| compound | space group | system | theory | remark | result |
|---|---|---|---|---|---|
| Sn-doped SiGe (F-43m, 3.7×10²⁰ cm⁻³, 1.56% of Si sites substituted) | - | atomically ordered alloy, neutral dopants on a regular lattice, r2SCAN cell of the dopant-free crystal, SOC off | LAK on r2SCAN geometries | not checked against measurements | number of delocalized host-band carriers per dopant atom 0.00 |
| cobalt monosilicide (CoSi) | P2₁3 | hydrogen atoms inserted at random interstitial positions, 3.1 for every 100 atomic sites of the perfect crystal | r2SCAN on PBEsol geometries | - | approximate percentage of the projected density of states at EF on Co atoms 94 %; approximate percentage of the projected density of states at EF on Si atoms 6 %; approximate percentage of the projected density of states at EF on H atoms 0.0 % |
| B3-type Zn₀.₆₇Mg₀.₃₃O with Be at 16.7% cation-site occupancy | - | no applied stress, one SQS realization with cell contents Zn₂₄Mg₁₆Be₈O₄₈ | r2SCAN | not checked against measurements | a 4.426 Å |
| amorphous multicomponent oxide with In, Ga and Zn cations in a mole ratio of 2:1:2 | - | In atom (neighbours O at 2.13, 2.17, 2.18, 2.21, 2.21 and 2.24 Å; nearest metal Zn at 2.96 Å; 4.85 Å from the defect) at an O vacancy (charge +1; the missing O was bonded to 1 In and 3 Zn; nearest metals In at 2.2 Å, Zn at 2.2 Å, Zn at 2.3 Å, Zn at 2.5 Å and Zn at 3.7 Å) | LAK on r2SCAN geometries | not checked against measurements; a learned potential made the glass; it may ionize in a larger cell; the isotropic part lacks core polarization; this form is never the stable one in HSE06 | Fermi contact term for ¹¹⁵In 101 MHz; ¹¹⁵In hyperfine interaction along the principal axis of weakest coupling 100 MHz; principal value of A(¹¹⁵In) with the second-largest magnitude 101 MHz; largest-magnitude eigenvalue of the In-115 hyperfine matrix 102 MHz |
| a free-standing (110) film of 8 cation layers cut from tetragonal (P42/nmc) HfO2 | - | indexed on a 3.6 × 3.6 × 5.2 Å cell, with 2 H2O taken up on each face per 26 Å² cell | r2SCAN+rVV10 | not checked against measurements | ΔE_bulk of the parent phase relative to the m-phase (P21/c) 127.8 meV per cation |
| gas-phase dissociative electron attachment e⁻ + InMe(vinyl) → In(vinyl)⁻ + CH3 | - | - | CCSD(T)//ωB97X-D3(BJ) | not checked against measurements | thermochemical reaction threshold ΔE(0 K) 0.76 eV |
| tantalum monoboride (TaB) | Cmcm | at the r2SCAN equilibrium geometry, lattice constants ordered c < a < b | r2SCAN+SOC | - | areal ballistic conductance for transport normal to the (111) plane 0.432 ×10¹⁵ S/m² |
| melt-quenched amorphous InGaZnO₄ (quench rate 270 K/ps) | - | O atom (bonded to 2 Ga and 1 Zn at 1.83 to 2.00 Å), sample 7, generated by quenching, no defect introduced | LAK on r2SCAN geometries | such values missed their lab check; a learned potential made the glass | ¹⁷O NMR quadrupolar coupling parameter C_Q 5.25 MHz |
| gaseous SiFClBr | - | name: bromochlorofluorosilyl radical | ωB97M-V without VV10//ωB97X-D3(BJ) | not checked against measurements | mean electronic polarisability at zero frequency 9.38 Å^3 |
| reaction cyclo[CH(SiCl₃)CHCHCHCH]* → cyclo[CH(SiCl₂)CHCHCHCH]* + Cl* on Si-terminated Mo₃Si(110) | - | - | r2SCAN+rVV10//rev-vdW-DF2 | not checked against measurements | energy of reaction with all species adsorbed separately -1.51 eV |
| Mg₃Hg | P6₃/mmc | r2SCAN-optimized geometry | r2SCAN+SOC + Boltzmann transport with a constant mean free path | the same calculation in r2SCAN missed its lab check; a component's sign depends on the scattering that is assumed | initial slope dρ_H/dB of the ordinary Hall resistivity for B ∥ a at 295 K (negative if electron-like) -9.00 ×10⁻¹⁰ m³/C; ordinary weak-field Hall coefficient at 295 K with the field along the c axis (negative for electron-like carriers) -1.71 ×10⁻¹⁰ m³/C; 295 K ordinary Hall coeff. (low field, avg. over directions, − for electrons, + for holes) -6.57 ×10⁻¹⁰ m³/C |
| Ru(0001) with one hcp-bound O atom per four top-layer Ru atoms (2×2 periodicity) | - | C atom (bonded to 2 H, C and Ga; one of 3 alike) of intact adsorbed GaEt3, surface concentration Γ = 0.99 nm⁻² | PBEsol ΔSCF on r2SCAN+rVV10 geometries | its lab check passed, but had no case like this; at best metastable, as a reacted form is lower | C 1s XPS peak position on a Fermi-referenced binding-energy scale calibrated with one measured line 283.27 eV |
| transition state for the gas-phase silylation reaction SiH₂Cl₂ + SiHCl₃ → SiH₂ClSiCl₃ + HCl | - | reaction path with spin multiplicity 1 | ωB97X-D3(BJ) | - | abs(ν_imag) 1000 cm-1; d(Si–H) of the additional bond between the reactants 1.69 Å; Mayer bond index of the additional Si–H bond joining the two reactants 0.27; d(Cl–Si) of the additional bond between the reactants 3.41 Å; Mayer bond index of the additional Cl–Si bond joining the two reactants 0.12; net Hirshfeld charge on the first reactant moiety -0.14 e |
| amorphous multicomponent oxide with In, Ga and Zn cations in a mole ratio of 1:2:1 | - | O atom (bonded to 3 Ga; 2.44 Å from the defect) at interstitial H (charge -1; as H on metal; nearest metals Zn at 1.5 Å, Ga at 2.1 Å, In at 3.3 Å, Zn at 3.4 Å and Ga at 3.5 Å) | LAK on r2SCAN geometries | such values missed their lab check; a learned potential made the glass; usually not the lowest form at this charge; includes a lasting rearrangement of the glass | ¹⁷O NMR quadrupolar coupling parameter C_Q 6.63 MHz |
| m-Hf₀.₅Zr₀.₅O₂ (-101) slab in vacuum (P21/c, 3 cation layers) | - | Hf and Zr ordered on alternating planes, unpassivated | r2SCAN+rVV10 | not checked against measurements; the film left that phase as it relaxed, and what it became depends on the search; the k-mesh can miss a band edge | IP (average of both sides) 7.17 eV; average electron affinity (EA) of the top and bottom surfaces 2.92 eV; theoretical band gap (counting any surface states) 4.25 eV |
| gallium dangling bond back-bonded to three arsenic atoms near the interface of HfO₂ with the (110) surface of GaAs | - | 1.0 Å into the GaAs from interface 1, the upper (110) face of GaAs against HfO2, total charge 0, reaction: Ga• + H2 → Ga-H + H | HISS | one path at one site in one model; the H2 is bound to the site; the released atom ends up bonded, not free; an end point may not be fully relaxed; the products have a lower arrangement; not checked against measurements | reverse reaction barrier 0.48 eV; ΔE = E_final − E_initial 0.30 eV |
| the reaction RhH(PF3)4* + H* → Rh(PF3)4* + H2* on Si-terminated MnP-type RhSi(011) (axes b < a < c) | - | - | rev-vdW-DF2 | this method puts whole depositions too far uphill | energy of reaction with all species adsorbed separately -0.40 eV |
| amorphous gallium-zinc oxide (5:1 Ga:Zn) | - | O atom (neighbours Ga at 1.81 Å (which has 4 O), Ga at 1.82 Å (4 O); 2.23 Å from the defect) at an O vacancy (charge +1; the missing O was bonded to 3 Ga; nearest metals Ga at 1.8 Å, Ga at 1.9 Å, Ga at 2.9 Å, Zn at 3.7 Å and Ga at 3.7 Å) | HSE06 on r2SCAN geometries | not checked against measurements; a learned potential made the glass; this form is never the stable one in HSE06 | ¹⁷O Fermi contact term -122 MHz; principal ¹⁷O hyperfine coupling constant of smallest magnitude -112 MHz; principal value of A(¹⁷O) with the second-largest magnitude -115 MHz; principal ¹⁷O hyperfine coupling constant of largest magnitude -139 MHz |
| the gas-phase dissociative electron attachment e⁻ + GeMe2(tBu) → GeMe2 + tBu⁻ | - | - | PBE0-D3(BJ)//ωB97X-D3(BJ) | not checked against measurements; a structure keeps a stray imaginary mode | thermochemical reaction threshold ΔE(0 K) 1.93 eV |
| gaseous Mg(OMe)2 | - | name: dimethoxomagnesium | binary-encounter-Bethe (BEB) theory on Hartree-Fock orbitals with an ωB97M-V threshold | not checked against measurements | electron-impact ionization rate constant (Maxwellian EEDF, Te = 2 eV) 3.4e-16 m³/s; electron-impact ionization rate constant (Maxwellian EEDF, Te = 3 eV) 2.5e-15 m³/s; electron-impact ionization rate constant (Maxwellian EEDF, Te = 5 eV) 1.6e-14 m³/s; electron-impact ionization rate constant (Maxwellian EEDF, Te = 10 eV) 8e-14 m³/s |
| 3C-silicon carbide | - | substitutional gallium impurity at the carbon site (GaC), defect charge -1, conc. 1E20 cm-3, temp. 300 K, relaxation-time approx., w/o free-carrier scattering | r2SCAN + T-matrix and Boltzmann transport | this method missed its lab check on dopants that give free carriers; the defect's scattering is probably a little low; may not be converged in the phonon mesh | frequency below which phonons carry 50% of the heat 1.9 THz; MFP at the 50% point of the phonon thermal conductivity accumulation function 2700 nm |
| dissociative attachment of a free electron to RuI₂(CO)₂ (gas phase, products RuI(CO)₂⁻ and I) | - | - | B2GP-PLYP-D3(BJ)//ωB97X-D3(BJ) | not checked against measurements | thermochemical reaction threshold ΔE(0 K) -0.91 eV |
| Ge dangling bond (backed by two O and one Ge) with added H near the interface of GeO2 on Ge(001) (model 2) | - | at a depth of 1.2 Å in amorphous GeO₂ from interface 1 | HISS | one site in one model; shallow levels aren't counted; a lower structure may be missing | defect charge stable across the Ge bandgap 0.00 e |
| diamond cubic Si | Fd-3m | Sb on Si's site next to interstitial Cl, net spin 1 μB at charge +1 and 0 μB at charge 0, in a metastable form at charge 0 | DD-r2SCAN | one charge is never the lowest (negative U); the pair isn't bound at some charges; such values missed their lab check | relaxation energy in charge state +1, from the equilibrium geometry of charge state 0 0.28 eV; relaxation energy in charge state 0, from the equilibrium geometry of charge state +1 0.24 eV |